Computed values

Task: estimate the r2SCAN with HSE06 band edges result for Au<sub>3</sub>Hf on top of a-ZrO<sub>2</sub> (remark: a learned potential made the glass; doubtful).
Answer: φ<sub>Bp</sub> 3.83 eV

Q: What does r2SCAN+rVV10 with HSE06 band edges give for a film of yttrium dihydride (111) on aluminum nitride (0001)A, coincidence cell 2 (remark: this method failed a lab check: a barrier's change between two metals on one substrate)?
A: The φ<sub>Bp</sub> is 3.71 eV.

Task: estimate the r2SCAN+rVV10 with HSE06 band edges result for ML lead iodide/graphite (remark: this method failed a lab check: a barrier's change between two contacts, against spectra).
Answer: φ<sub>Bp</sub> 2.37 eV

Q: What does r2SCAN with HSE06 band edges give for LaPt on top of a-HfO<sub>2</sub> (remark: a learned potential made the glass; doubtful)?
A: The φ<sub>Bp</sub> is 4.50 eV.

Task: estimate the r2SCAN+rVV10 with HSE06 band edges result for a film of bismuth(01-12) on bismuth trifluoride (010), coincidence cell 2 (remark: this method failed a lab check: a barrier's change between two metals on one substrate).
Answer: φ<sub>Bp</sub> 4.81 eV

Q: What does r2SCAN with HSE06 band edges give for Pt3Si on amorphous Al2O3 (remark: a learned potential made the glass; doubtful)?
A: The φ<sub>Bp</sub> is 3.32 eV.

Q: What does r2SCAN with HSE06 band edges give for Pt<sub>3</sub>Si on top of a-HfSiO<sub>4</sub> (remark: a learned potential made the glass; doubtful)?
A: The φ<sub>Bp</sub> is 3.63 eV.

Task: estimate the r2SCAN with hybrid band edges result for a-BeZrO<sub>3</sub>/4H-SiC (remark: a learned potential made the glass).
Answer: valence band offset E<sub>v</sub>(4H-SiC) − E<sub>v</sub>(BeZrO<sub>3</sub>) 2.18 eV